DFT results

Formula, Symmetry, System, Method, Remark, Result
Bi3SbS8, Cm, -, HSE06+D3, -, volume per atom 24.1 Å³ per atom
Na2FeBr4, Cmmm, -, r2SCAN, -, a 8.547 Å; length of lattice vector b 11.55 Å; c 3.997 Å
Sn3RhIr2Mg3, "P-62m, hexagonal", -, rev-vdW-DF2, -, electronic DOS in a window of about ±0.4 eV centered on the Fermi energy 0.446 states/eV per atom
RuAgBi2O6, R3, "neutral Bi vacancy (site 2 of 2), 30-atom cell, from the pure elements", r²SCAN+D3(BJ), doubtful: it includes the strain energy of another functional's geometry, ΔEf 4.26 eV
HgScCsF6, "P312, trigonal", "neutral H interstitial, vs. pure elements, 27 atoms/cell", PBEsol, -, ΔEf 0.26 eV
IrCaP, -, "(100)-oriented film, ≈8-Å-thick layer with the outermost Ca substituted by Ba, indices in the ordered crystal's lattice basis", PBEsol, doubtful, E_vac − EF 2.79 eV
ordered In0.25Ga0.75P0.75Sb0.25, "Pm, monoclinic", "neutral Ga vacancy (next to 4 P), vs. pure elements, 32 atoms/cell", r²SCAN+rVV10, doubtful: it includes the strain energy of another functional's geometry, ΔEf 3.89 eV
PtSn4S5Se5, "Cm, monoclinic", "atomically thin sheet, 1 ML", r²SCAN+D3(BJ), -, calculated lowest direct bandgap 1.312 eV
CuCa2O3, "Immm, orthorhombic", "In substituting for Cu, 1 out of 5", MACE-MPA-0 (machine-learned potential), -, energy of substitution 0.28 eV
VTa2C2(11-20), "R-3m, rhombohedral", slab thickness = 9.2 Å, r2SCAN, -, surface energy γ 3.56 J/m2
La2GdO3(10-10), "P-3m1, trigonal", slab thickness = 6.1 Å, PBEsol, -, surface energy γ 1.37 J/m2
In4ZnCa5, -, "(110)-oriented film, ca. 8 Å thick", HSE06, -, E_vac − EF 3.46 eV
Sn2Pd6P, "P31m, trigonal", "neutral Pd vacancy (10-fold site), 27 atoms per supercell", r2SCAN, -, electronic DOS in a window of about ±0.4 eV centered on the Fermi energy 0.283 states/eV per atom
CaSn2S3, I4/mmm, "(110) surface, 5.7 Å film", HSE06, -, calculated lowest direct bandgap 2.342 eV
SnAgSc(11-20), "P-6m2, hexagonal", slab thickness = 7.0 Å, WC, -, E_vac − EF 4.24 eV
InAu3Pd2, "Fddd, orthorhombic", "neutral In vacancy, 36 atoms per supercell", PBEsol, -, electronic DOS in a window of about ±0.4 eV centered on the Fermi energy 0.356 states/eV per atom
Cu2Ag7(100), "P-1, triclinic", slab thickness = 19.2 Å, HSE06, doubtful: it includes the strain energy of another functional's geometry, surface energy γ 1.00 J/m2
Pd3RhSc4(110), "P4/mmm, tetragonal", slab thickness = 11.3 Å, r2SCAN, -, E_vac − EF 3.74 eV
Sc3CoAg2, Cmmm, "(010) surface, 20.5 Å film", HSE06, -, calculated band gap Eg 0.00 eV
CdBe4Te5, "I-4m2, tetragonal", -, PBEsol, -, Debye temperature (elastic) 276.5 K
In2Pd4La(101), "I4/mmm, tetragonal", slab thickness = 13.1 Å, r²SCAN+SOC, -, electronic DOS in a window of about ±0.2 eV centered on the Fermi energy 0.452 states/eV per atom
InFe3(10-10), "P63/mmc, hexagonal", slab thickness = 9.3 Å, PBEsol, -, surface energy γ 1.57 J/m2
BaAuNiSn2, -, "(100) film, about 9 Å thick (on the ordered crystal's own axes), with Ge for the outermost Sn", r2SCAN, -, E_vac − EF 3.63 eV
ordered HfS1.5Se0.5, "Pm, monoclinic", "atomically thin sheet, layer count 2", GAM, -, effective mass of electrons 0.45 m_e
ZnCa3O4, "Pmn21, orthorhombic", "neutral antisite Zn on the Ca sublattice (site 1 of 2), 32 atoms per supercell", AM05, -, calculated largest Eg near the Fermi energy 2.257 eV; calculated energy separation between the highest filled and lowest empty states 2.257 eV
ZnCaSbH, "R3m, rhombohedral", "S substituting for Sb, 1 out of 8", PET-OMat-S (machine-learned potential), -, energy of substitution -0.61 eV
A15 RhCr3, -, "Co substituting for Rh, 1 out of 8", r2SCAN, "doubtful: the cells may be in different spin or electronic states, so their differences needn't come from the stated change", a 4.776 Å; mean dopant–neighbour distance over the 12 closest atoms 2.729 Å; volumetric strain based on volume per atom 12.42 %
Hf3RuZn2, -, "(110) film, about 9 Å thick", PBEsol, -, a 4.573 Å; length of lattice vector b 9.776 Å; mean NN distance 2.734 Å; vertical distance between the top and bottom atoms 6.963 Å
Ag2Au4Pd5, "P-1, triclinic", "Cu substituting for Ag, 1 out of 6", HSE06, doubtful: it includes the strain energy of another functional's geometry, energy of substitution -0.02 eV
half-Heusler LuPtSb, F-43m, "(110) surface, 6.8 Å film", PBEsol, -, surface energy γ 1.37 J/m2
ordered Sn0.5Ge0.5SSe, "P3m1, trigonal", "neutral antisite Se on the Ge sublattice, vs. pure elements, 24 atoms/cell", PET-OMAD-S+D3(BJ) (machine-learned potential), -, ΔEf 0.98 eV
TaSn2TiS8, "P2/m, monoclinic", -, rVV10, -, calculated band gap Eg 0.00 eV